DFT results

SrTiOsO6 [C2, No. 5] by r2SCAN shifted to the HSE06 gap -> birefringence Δn at 589 nm 0.260
Ba4ScU3O12 [C2/m, No. 12] by r2SCAN+U shifted to the HSE06 gap -> birefringence Δn at 589 nm 0.473